compound, case, functional, remark, result
amorphous Ga2O3, "Ga atom (bonded to 5 O; 3.30 Å from the defect) at an O vacancy holding two H (charge 0; as two H on metals; the missing O was bonded to 3 Ga; nearest metals Ga at 1.8 Å, Ga at 1.9 Å, Ga at 2.0 Å, Ga at 2.8 Å and Ga at 3.2 Å)", HSE06 on r2SCAN geometries, such values missed their lab check; a learned potential made the glass, ⁷¹Ga quadrupole coupling C_Q (eQV_zz/h) -12.1 MHz
amorphous In-Ga oxide (In:Ga = 1:5), "Ga atom (bonded to 5 O; 3.45 Å from the defect) at interstitial H (charge -1; as H on metal; nearest metals Ga at 1.5 Å, Ga at 2.6 Å, Ga at 2.7 Å, In at 2.8 Å and Ga at 3.1 Å)", LAK on r2SCAN geometries, "such values missed their lab check; a learned potential made the glass; usually not the lowest form at this charge; includes a lasting rearrangement of the glass; the sign means little, as η is near 1", ⁷¹Ga quadrupole coupling C_Q (eQV_zz/h) 16.9 MHz
amorphous In-Ga-Zn oxide (In:Ga:Zn = 2:3:1), "Ga atom (bonded to 4 O at 1.83 to 1.87 Å), defect-free, quenched sample 6", HSE06 on r2SCAN geometries, such values missed their lab check; a learned potential made the glass, ⁷¹Ga quadrupole coupling C_Q (eQV_zz/h) 7.5 MHz
amorphous GaZnO_x (Ga/Zn = 1/2), "Ga atom (bonded to 4 O; 3.80 Å from the defect) at interstitial H (charge -1; as a hydroxyl; nearest metals Zn at 2.5 Å, Ga at 2.5 Å, Zn at 2.6 Å, Zn at 2.7 Å and Zn at 3.0 Å)", HSE06 on r2SCAN geometries, "such values missed their lab check; a learned potential made the glass; metals trap two of the electrons, and in HSE06 such forms are almost never as stable as charge +1; includes a lasting rearrangement of the glass", ⁷¹Ga quadrupole coupling C_Q (eQV_zz/h) 16.9 MHz
amorphous GaZnO_x (Ga/Zn = 5/1), "Ga atom (bonded to 4 O at 1.82 to 1.92 Å) (the highest in coupling of 3 such), defect-free, quenched sample 6", r2SCAN, such values missed their lab check; a learned potential made the glass, ⁷¹Ga quadrupole coupling C_Q (eQV_zz/h) 14.8 MHz; quadrupolar asymmetry parameter ηQ 0.31
amorphous GaZnO_x (Ga/Zn = 1/1), "Ga atom (bonded to 4 O at 1.80 to 1.87 Å) (the lower in coupling of 2 such), defect-free, quenched sample 7", r2SCAN, such values missed their lab check; a learned potential made the glass, ⁷¹Ga quadrupole coupling C_Q (eQV_zz/h) -23.6 MHz; quadrupolar asymmetry parameter ηQ 0.41
amorphous GaZnO_x (Ga/Zn = 2/1), "Ga atom (bonded to 5 O; to 4 O without the defect; 3.88 Å from the defect) at interstitial H (charge -1; as a hydroxyl; nearest metals Ga at 2.5 Å, Zn at 2.5 Å, Zn at 2.5 Å, Zn at 2.6 Å and Ga at 2.7 Å)", LAK on r2SCAN geometries, such values missed their lab check; a learned potential made the glass; metals trap two of the electrons; includes a lasting rearrangement of the glass, ⁷¹Ga quadrupole coupling C_Q (eQV_zz/h) 20.1 MHz
"amorphous multicomponent oxide with In, Ga and Zn cations in a mole ratio of 1:4:1", "Ga atom (bonded to 4 O at 1.81 to 1.94 Å), defect-free, quenched sample 5", HSE06 on r2SCAN geometries, such values missed their lab check; a learned potential made the glass, ⁷¹Ga quadrupole coupling C_Q (eQV_zz/h) 18.0 MHz
"amorphous multicomponent oxide with In, Ga and Zn cations in a mole ratio of 1:2:1", "Ga atom (bonded to 4 O at 1.82 to 1.91 Å), defect-free, quenched sample 5", HSE06 on r2SCAN geometries, such values missed their lab check; a learned potential made the glass, ⁷¹Ga quadrupole coupling C_Q (eQV_zz/h) 12.3 MHz
"amorphous multicomponent oxide with In, Ga and Zn cations in a mole ratio of 3:2:1", "Ga atom (bonded to 4 O; 3.58 Å from the defect) at an O vacancy (charge +2; the missing O was bonded to 2 In, 1 Ga and 1 Zn; nearest metals In at 2.3 Å, In at 2.3 Å, Ga at 2.3 Å, Zn at 2.4 Å and Ga at 3.6 Å)", HSE06 on r2SCAN geometries, such values missed their lab check; a learned potential made the glass; includes a lasting rearrangement of the glass, ⁷¹Ga quadrupole coupling C_Q (eQV_zz/h) 26.3 MHz
amorphous In-Ga-Zn oxide (In:Ga:Zn = 2:1:1), "Ga atom (bonded to 5 O; 2.70 Å from the defect) at interstitial H (charge -1; as H on metal; nearest metals In at 1.8 Å, Ga at 1.9 Å, Ga at 2.7 Å, Ga at 3.2 Å and In at 3.2 Å)", HSE06 on r2SCAN geometries, such values missed their lab check; a learned potential made the glass; the structure isn't a minimum in HSE06; usually not the lowest form at this charge; includes a lasting rearrangement of the glass, ⁷¹Ga quadrupole coupling C_Q (eQV_zz/h) 21.3 MHz
amorphous InGaO_x (In/Ga = 1/2), "Ga atom (bonded to 5 O; 3.50 Å from the defect) at an O vacancy holding one H (charge +1; as H on metal; the missing O was bonded to 2 In and 2 Ga; nearest metals Ga at 1.9 Å, In at 2.1 Å, In at 2.3 Å, Ga at 2.5 Å and Ga at 3.7 Å)", r2SCAN, such values missed their lab check; a learned potential made the glass; the structure isn't a minimum in HSE06, ⁷¹Ga quadrupole coupling C_Q (eQV_zz/h) -16.1 MHz; quadrupolar asymmetry parameter ηQ 0.81
amorphous InGaO_x (In/Ga = 3/1), "Ga atom (bonded to 4 O at 1.82 to 1.86 Å), defect-free, quenched sample 8", r2SCAN, "such values missed their lab check; a learned potential made the glass; the sign means little, as η is near 1", ⁷¹Ga quadrupole coupling C_Q (eQV_zz/h) 9.9 MHz; quadrupolar asymmetry parameter ηQ 0.91
amorphous InGaO_x (In/Ga = 1/1), "Ga atom (bonded to 4 O; 2.75 Å from the defect) at interstitial H (charge -1; as a hydroxyl; nearest metals In at 2.4 Å, Ga at 2.4 Å, Ga at 2.5 Å, Ga at 2.8 Å and Ga at 3.1 Å)", r2SCAN, "such values missed their lab check; a learned potential made the glass; it may ionize in a larger cell; metals trap two of the electrons, and in HSE06 such forms are almost never as stable as charge +1", ⁷¹Ga quadrupole coupling C_Q (eQV_zz/h) 23.3 MHz; quadrupolar asymmetry parameter ηQ 0.68
amorphous InGaO_x (In/Ga = 2/1), "Ga atom (bonded to 5 O; 2.49 Å from the defect) at interstitial H (charge +1; as a hydroxyl; nearest metals Ga at 2.5 Å, In at 2.7 Å, In at 2.8 Å, Ga at 3.1 Å and In at 3.1 Å)", HSE06 on r2SCAN geometries, "such values missed their lab check; a learned potential made the glass; includes a lasting rearrangement of the glass; the sign means little, as η is near 1", ⁷¹Ga quadrupole coupling C_Q (eQV_zz/h) -14.6 MHz